| compound | space group | case | method | remark | density of states within about 0.2 eV of the Fermi level [states/eV per atom] |
|---|---|---|---|---|---|
| RuCuZn2 | - | (110) film, about 8 Å thick, with Ag for the outermost Cu | HSE06 | - | 0.220 |
| tetragonal tantalum dioxide (TaO2) | I4_1/a, No. 88 | (110) facet, 3.4 Å film | SG4 | - | 0.501 |
| hexagonal Ag3Al | P-6m2, No. 187 | (11-20) facet, 5.8 Å film | AM05 | doubtful | 0.321 |
| orthorhombic SnZr2 | Pnma, No. 62 | (100) facet, 8.9 Å film | PBEsol | - | 1.205 |